DFT results

Calculations on an unsupported 8-cation-layer Hf0.5Zr0.5O2 (011) slab cleaved from the monoclinic P21/c phase (cations ordered in alternating Hf and Zr planes, 2 H2O per surface, in-plane cell area 38 Å²) with r2SCAN+rVV10 (remark: this method missed its lab check) yield a specific surface energy (mean of both faces, relative to the crystal and free H2O at 0 K) of 0.3 J m⁻² and an E_ads per H2O on the clean slab (negative if exothermic) of -1.899 eV.
With r2SCAN on r2SCAN+rVV10 geometries, we obtain for a free-standing (110) film of 5 cation layers cut from polar orthorhombic (Pmn21) HfO2 (indexed on a 3.4 × 5.1 × 3.8 Å cell, with 2 × (O replaced by 2 F) on each face per 47 Å² cell) (remark: not checked against measurements) a specific surface energy (mean of both faces, relative to the crystal and free HF and H2O at 0 K) of -0.2 J m⁻², a relative energy ΔE with the bulk m-phase (P21/c) and isolated HF and H2O at 0 K as reference states of 58.9 meV per cation, an energy of the parent bulk crystal relative to the bulk monoclinic (P21/c) phase of 125.0 meV per cation, an oxygen-to-fluorine substitution energy of the bare film per O replaced by 2 F (reactant HF, byproduct H2O, negative if favorable) of -2.388 eV and an absolute difference in E_vac between the top and bottom surfaces of 0.00 eV.
With r2SCAN+rVV10, we obtain for an unsupported 3-cation-layer ZrO2 (-111) slab cleaved from the monoclinic P21/c phase (relaxed in-plane lattice parameters, as-cut surface areas, clean surfaces) (remark: not checked against measurements) a specific surface energy (mean of both faces) of 1.3 J m⁻², an E_rel (reference: bulk monoclinic P21/c) of 605.9 meV per cation and an absolute difference in E_vac between the top and bottom surfaces of 0.00 eV.